| Crystal | Symmetry | System | Functional | Remark | Result | experiment |
|---|---|---|---|---|---|---|
| Na<sub>5</sub>AuO<sub>2</sub>S | P4/mmm | - | PBE0@PBE | - | calculated max. energy gap near E<sub>F</sub> 3.999 eV; calculated highest occupied to lowest unoccupied eigenvalue gap 3.999 eV | - |
| TaCu | R-3m | - | MACE-MPA-0 (machine-learned potential) | - | volume 15.3 Å³ per atom | - |
| TiVO<sub>3</sub> | R3c | neutral antisite Ti on the vanadium sublattice, 40-atom simulation cell | DFT (r2SCAN) | not the ground state | mean outward relaxation of the nearest neighbours around the defect -0.031 Å; largest host-atom relaxation distance 0.040 Å | - |
| bismuth(III) phosphate(001) surface | Cmcm | 10.8 Å thick film | HSE06@PBE | - | calculated bandgap energy 5.37 eV | bulk BiPO4 (phase not stated): band gap 3.7 eV |
| Au<sub>2</sub>AlSn | P-6m2 | - | SevenNet-0 (machine-learned potential) | doubtful: it relaxed to a cell whose proportions differ from the given one's by over 8% | Hill-averaged shear modulus G<sub>H</sub> 3.97 GPa; Hill Young's modulus E<sub>H</sub> 11.71 GPa; elastic stiffness coefficient c<sub>11</sub> 73.65 GPa; elastic stiffness coefficient c<sub>12</sub> 72.14 GPa; elastic stiffness coefficient c<sub>13</sub> 75.06 GPa; elastic stiffness coefficient c<sub>33</sub> 96.79 GPa | - |
| WP | P-6m2 | neutral P vacancy, 36-atom cell, W-rich | PET-OMat-S (machine-learned potential) | - | formation energy E<sub>f</sub> 1.84 eV | - |
| Ga<sub>3</sub>PAs<sub>2</sub>(100) surface | Pmn2<sub>1</sub> | 7.9 Å thick film | PBEsol+D3(BJ) | doubtful: it includes the strain energy of another functional's geometry | surface energy γ 1.03 J/m2 | - |
| vacancy-ordered double perovskite rubidium hexachlorotitanate(IV) | - | (111) slab, 5.9 Å thick film | SCAN | - | electron affinity (EA) 4.53 eV | - |